DFT results

orthorhombic Ca3GeTe4 [Pmn21, #31]; r2SCAN+rVV10; rate of change of the band gap with pressure: -59.8 meV/GPa; calculated derivative of the band gap with respect to ln V: 2.30 eV; calculated a_V (lowest direct gap): 2.30 eV; bulk modulus under hydrostatic loading: 38.5 GPa
La3YFe4O12 [Pm]; r2SCAN+U; rate of change of the band gap with pressure: -0.4 meV/GPa; calculated derivative of the band gap with respect to ln V: 0.08 eV; calculated a_V (lowest direct gap): 0.08 eV; d(log moment)/d(log volume): 0.12; bulk modulus under hydrostatic loading: 179 GPa
cubic Sr2AlRuO6 [Fm-3m, #225]; DFT (r2SCAN); rate of change of the band gap with pressure: -9.9 meV/GPa; calculated derivative of the band gap with respect to ln V: 1.84 eV; calculated a_V (lowest direct gap): 1.24 eV; d(log moment)/d(log volume): 0.20; bulk modulus under hydrostatic loading: 186 GPa
monoclinic rubidium carbonate [P21/c, #14]; DFT (r2SCAN); rate of change of the band gap with pressure: 337 meV/GPa; calculated derivative of the band gap with respect to ln V: -6.31 eV; calculated a_V (lowest direct gap): -6.40 eV; bulk modulus under hydrostatic loading: 18.7 GPa